DFT results

PBEsol predicts that Al$_{2}$GaF$_{9}$ [No. 164] has an average ε$_{∞}$ of 1.982, a n$_{∞}$ (orientational average) of 1.408 and a Δn (n$_{e}$ − n$_{o}$) of 0.000.
PBEsol gives ordered InAl$_{0.5}$Ga$_{0.5}$O$_{3}$ [No. 146] an average ε$_{∞}$ of 4.441, a n$_{∞}$ (orientational average) of 2.107 and a Δn (n$_{e}$ − n$_{o}$) of -0.069.
Experimentally, ZnCO3 (R-3c) has a refractive index of 1.7 and a size of the birefringence of 0.228 (smithsonite, at 589 nm). PBEsol predicts that calcite-type ZnCO$_{3}$ has an average ε$_{∞}$ of 3.486, a n$_{∞}$ (orientational average) of 1.867 and a Δn (n$_{e}$ − n$_{o}$) of -0.255.
PBE gives Ba$_{2}$PbZr$_{2}$TiO$_{9}$ [No. 156] an average ε$_{∞}$ of 5.797, a n$_{∞}$ (orientational average) of 2.408 and a Δn (n$_{e}$ − n$_{o}$) of -0.070.
PBEsol gives CsTlSnCl$_{6}$ [No. 216] an average ε$_{∞}$ of 3.470, a n$_{∞}$ (orientational average) of 1.863 and a Δn (n$_{e}$ − n$_{o}$) of 0.000.
PBEsol gives ordered Sn$_{0.5}$Si$_{0.5}$O$_{2}$ [No. 14] an average ε$_{∞}$ of 4.067 and a n$_{∞}$ (orientational average) of 2.017.
RPBE gives InAl3O6 [R3] an average ε$_{∞}$ of 3.674.
PBE gives ordered Cs$_{0.5}$K$_{0.5}$Br [No. 123] an average ε$_{∞}$ of 2.871, a n$_{∞}$ (orientational average) of 1.694 and a Δn (n$_{e}$ − n$_{o}$) of 0.004.